* Li2As (Fm-3m): PBEsol volume 17.9 A^3/atom
* ZrSb (Cmcm): r2SCAN (remark: the magnetic order is undecided) net magnetization 0.06 μB/atom
* In3Si2H2S3 (P21/m): DD-RSH-CAM with spin-orbit coupling calculated band gap Eg 1.78 eV
* Nb2ZrO6F2 (Cm): r2SCAN+rVV10 (remark: without LO-TO splitting) highest Γ-point phonon frequency 869 cm^-1
* ZnLa2O4 (I4/mmm): r2SCAN+rVV10 calculated density 6.67 g/cm^3, atomization energy per atom 6.16 eV per atom
* WOSBr6 (P1): r2SCAN+rVV10 volume 27.2 A^3/atom
* ZnGeSiO5 (C2/c): HSE06 calculated direct band gap 5.11 eV, calculated density 4.76 g/cm^3, signed distance to the hull of all other phases (positive above) 62 meV/atom
* defect chalcopyrite CdAl2Te4 (I-4): r2SCAN+rVV10 calculated density 4.98 g/cm^3, signed distance to the hull of all other phases (positive above) -25 meV/atom, atomization energy per atom 3.24 eV per atom; vs expt.: density = 5.1 g/cm³ (defect chalcopyrite, structure uncertain)
* Na2B2F4H4 (Amm2): HSE06 calculated direct band gap 7.58 eV
* TiSiS4 (C2/m): r2SCAN+rVV10 (remark: without LO-TO splitting) highest Γ-point phonon frequency 572 cm^-1
* Li9Pb7 (P4/mmm): r2SCAN net magnetization 0.00 μB/atom
* InSnSeCl (Cmcm): vdW-DF3-opt2 formation energy -0.70 eV per atom